Formula & System & Functional & Remark & Result \\
\hline
dissociation of adsorbed CH$_3$C(CH$_2$)NCHCHN into CH$_2$C(CH$_2$)NCHCHN* and H* on Al-terminated NiAl(100) & - & harmonic transition-state theory on RPBE//rev-vdW-DF2 & - & log10 of the forward rate constant in s⁻¹ (200 °C) 2.3; log10 of the forward rate constant in s⁻¹ (300 °C) 4.1; log10 of the forward rate constant in s⁻¹ (400 °C) 5.4; log10 of the backward rate constant in s⁻¹ (300 °C, per site at unit coverages) 0.3 \\
amorphous In-Ga-Zn-O (In:Ga:Zn = 10:1:1) & O atom (neighbours Ga at 1.88 Å (which has 5 O), Zn at 1.93 Å (4 O), In at 2.13 Å (5 O); 1.88 Å from the defect) at an O vacancy (charge +2; the missing O was bonded to 2 In and 1 Zn; nearest metals Zn at 2.2 Å, In at 2.3 Å, In at 2.9 Å, Ga at 3.0 Å and In at 3.6 Å), 1 eV line broadening, absolute energy scale set by the measured peak of ZnO & r2SCAN with half a core hole & such values missed their lab check; a learned potential made the glass & peak energy of the O K-edge absorption (5th of 5 peaks) 547.1 eV \\
amorphous AlN & reaction Al-N + H2S → Al-SH + H-N of one molecule with one Al-N bond, at one 1.84 Å bond picked for a low transition state, with the attacked Al bonded to 4 N, and the leaving N to 4 Al at angles of 87°, 119° and 125° to the bond, in the product & r2SCAN+rVV10 & a learned potential made the glass; other bonds change too; the attacked bond doesn't fully break & Bader charge of the attacked Al 2.40 e; Bader charge of the leaving N -2.01 e; Bader charge of the molecule's S -0.90 e; Bader charge of the transferred H 0.35 e \\
amorphous-phase Si$_2$N$_2$O & reaction Si-N + HCl → Si-Cl + H-N of one molecule with one Si-N bond, one 1.73 Å bond picked for low TS energy and forming Si–N–Si angles of 93° and 156°, with 1 O and 3 N on the attacked Si and 3 Si on the leaving N & transition-state theory on r2SCAN+rVV10 & not checked against measurements; a learned potential made the glass; rough, as the saddle's unstable mode wasn't resolved; the attacked bond doesn't fully break; a higher saddle may lie on the way; no tunnelling or back reaction & log10 of the prefactor in s⁻¹ (including the zero-point term, 25 °C) 12.2; log10 of the rate constant in s⁻¹ (once the molecule is beside the bond, 400 °C) 7.4; log10 of the rate per bond in s⁻¹ (in equilibrium with the gas at 1 bar, 400 °C) -2.6; log10 of the prefactor in s⁻¹ (including the zero-point term, 400 °C) 12.3; log10 of the rate constant in s⁻¹ (once the molecule is beside the bond, 900 °C) 9.5; log10 of the rate per bond in s⁻¹ (in equilibrium with the gas at 1 bar, 900 °C) 0.6 \\